Calculated properties

At the r²SCAN level, CaMnOS [P63mc] shows an avg. Bader vol. (Ca) of 12.8 Å3, an avg. Bader vol. (Mn) of 13.1 Å3, an avg. Bader vol. (O) of 17.7 Å3 and an avg. Bader vol. (S) of 27.5 Å3.